Simulation summary

1. amorphous HfO2 with a Ni3Cu metal gate: r2SCAN meta-GGA (remark: a learned potential made the glass) electrode work function (WF) after interface cleavage 4.290 eV, W_sep (unrelaxed) 1.810 J m⁻²
2. AuCu3/H-terminated diamond(110) interface: r2SCAN meta-GGA specific interfacial energy 0.18 J m⁻²
3. Te(10-10) [P3_121] with a MoO2(10-1) [P2_1/c] overlayer: r2SCAN+rVV10 (remark: this method failed a lab check: work of separation) separation work 0.24 J m⁻²
4. RuAl(110) on top of SiC(110) (zinc blende structure): r2SCAN+rVV10 (remark: this method failed its lab check) ideal work of separation (W_sep) 3.79 J m⁻², work of adhesion (capped at twice the metal surface energy) 3.79 J m⁻², wetting angle 66 deg
5. Mo3Ga/AlAs(001) interface: r2SCAN with HSE06 band edges (remark: this method failed its lab check) n-SBH 0.80 eV, p-SBH 1.20 eV
6. PrAlO3(10-14) [R-3c] with a PtSn2(110) [Fm-3m] overlayer: r2SCAN+rVV10 shortest interatomic distance across the interface 2.24 Å, interface dipole 0.68 eV
7. BaBiO3(010) [C2/m] with an Y5Ge3(10-10) [P6_3/mcm] overlayer: r2SCAN+rVV10 shortest interatomic distance across the interface 2.13 Å, interface dipole -1.07 eV
8. I-42d MgSiAs2(110) on I-42d MgGeP2(110): r2SCAN+rVV10 with dielectric-dependent hybrid r2SCAN band edges (remark: not checked against measurements) ΔE_v (MgSiAs2 relative to MgGeP2) 0.35 eV, ΔE_c (MgSiAs2 relative to MgGeP2) 0.06 eV